Computed values

NiIrPt (Imma, orthorhombic), at 4.5 GPa; r2SCAN; N(E) within ~0.2 eV of E_F: 1.417 states/eV per atom
GeTe (germanium telluride) (Pmma, orthorhombic); r2SCAN+D3(BJ); optical reflectance for 589 nm light: 26.56 %; refractive index at 589 nm: 3.070; extinction coefficient κ (λ = 589 nm): 0.393; refractive index at 193 nm: 1.184; extinction coefficient κ (λ = 193 nm): 2.114 [measured: GeTe (R3m): refractive index = 6 (polycrystal, 298 K, zero-frequency limit, electronic part only)]
CoCu (Amm2, orthorhombic); PBEsol; N(E) within ~0.2 eV of E_F: 0.824 states/eV per atom; degree of spin polarisation around E_F: -57.78 %; maximum site-projected spin moment: 1.606 μB
BaSbTe2F (P21/c, monoclinic); rVV10; average volume per atom: 32.3 Å^3/atom